CsCl-type HfRh by PBEsol -> B0 194 GPa
B2 ZrOs by r²SCAN -> B0 220 GPa